First-principles data

## nickel(II) orthosilicate spinel, point defect Sb_{Si}, 1 of 4 replaced
MS2 results
remark: doubtful: it includes the strain energy of another functional's geometry
substitutional energy: 5.2 eV

## AcN (P63mc), La substituting for Ac, 1 in 18
r2SCAN results
substitutional energy: -0.4 eV

## W2GeSi3 (P2/m), point defect Sb_{Ge}, 1 of 4 replaced
PET-MAD-S 1.6 (machine-learned potential) results
substitutional energy: 1.8 eV

## GaInSb2 (P1), point defect As_{Sb} (next to 2 Ga and 2 In), 1 of 18 replaced
PBEsol results
substitutional energy: -0.2 eV

## ZrHfSi2O8 (I-4m2), point defect In_{Si} (site 2 of 2), 1 of 8 replaced
PBE results
substitutional energy: 7.9 eV

## B3N2P (P3m1), point defect S_{P}, 1 of 4 replaced
r2SCAN results
substitutional energy: 1.3 eV

## PtHfSe4 (P-3m1), point defect La_{Pt}, 1 of 4 replaced
PET-OMAD-S (machine-learned potential) results
remark: doubtful: it includes the strain energy of another functional's geometry
substitutional energy: -1.6 eV

## MoWTa2N4 (P-6m2), point defect Hf_{W}, 1 of 4 replaced
SevenNet-l3i5 (machine-learned potential) results
substitutional energy: -3.1 eV